Computed values

rev-vdW-DF2 gives the band of the Si-O stretch of OH bonded to Hf and Si (one mode per cell) at the reacting site after the step O-HfI3* + NH3 → O-HfI2(NH2)* + HI (earlier: HfI4 binds at O-H and loses I as HI) on α-cristobalite SiO2(101) with 4.9 single silanols per nm² (1.6 nm² cell) (remark: the product may have lower forms) an avg. bond length (stretching bonds) of 1.686 Å.
rev-vdW-DF2 predicts that the band of the Al-O stretch of OH bonded to Al (mixed with the bend of OH bonded to Al; the 2nd highest in wavenumber of 3 such; one mode per cell) on a-Al2O3 with 7.2 surface OH sites per nm² (1.1 nm² surface cell) (remark: one small patch, and a learned potential made the glass) has an avg. bond length (stretching bonds) of 1.749 Å.